Li2ThI6 (P-31m) by r2SCAN+rVV10 -> theoretical density 5.08 g cm⁻³, energy relative to competing phases 38 meV per atom, E_coh 3.39 eV/atom
monoclinic K2Hf3Se6 (C2/m, No. 12) by r2SCAN+rVV10 -> atomic volume 26.4 Å³/atom
rhombohedral Cs2WO4 (R3m, No. 160) by DFT-r2SCAN -> total magnetic moment per atom 0.00 μB/atom
monoclinic Ba8Hf7TiO24 (C2/m, No. 12) by DFT-r2SCAN -> clamped-ion dielectric permittivity ε(∞) 4.51, min ω_opt(Γ) 76 cm⁻¹, maximum zone-center phonon frequency with LO-TO splitting 819 cm⁻¹, mean infrared-active phonon frequency 131 cm⁻¹
monoclinic WO2(SO4) (Pc, No. 7) by r2SCAN+D4 -> static ε_r 19.6
tetragonal CuHg2 (P4/mmm, No. 123) by r2SCAN+rVV10 -> E_f 0.08 eV/atom
rhombohedral CaCdSn2O6 (R3, No. 146) by DFT-HSE06 -> atomic volume 13.2 Å³/atom
tetragonal SrAl2Se4 (I422, No. 97) by DFT-r2SCAN -> atomic volume 27.0 Å³/atom